Computed values

crystal	case	theory	remark	rhodium-carbon distance in the activated complex (bond being broken) [angstrom]	C···O distance in the TS geometry (bond making) [angstrom]	modulus of the imaginary harmonic frequency of the transition structure on a rigid slab [cm^-1]	q<sub>ads</sub>(TS), net Bader charge [e]	ΔE<sub>ZPE</sub>‡ for the forward reaction [eV]
the reaction Rh(EtCp)(chd)* + O* → Rh(chd)* + cyclo[C(CH2CH3)(O)CHCHCHCH]* on Rh(211) precovered with 7.9 O per nm²	1.78 nm² cell, chd: 1,3-cyclohexadiene	rev-vdW-DF2	the surface itself rearranges; the layer rearranges into a higher form than its reference, and a lower one may exist; DFT didn't follow the whole path	2.28	3.00	80	-0.24	-0.01